First-principles data

According to DFT-r2SCAN, CoRh3 (space group P63/mmc, no. 194) (remark: doubtful: it includes the strain energy of another functional's geometry) has an enthalpy of formation of 0.0 eV atom⁻¹. According to r2SCAN+D3(BJ), C5H4N2O3S2 (space group P-1, no. 2) (at 0.5 GPa) has a calculated direct band gap of 2.521 eV.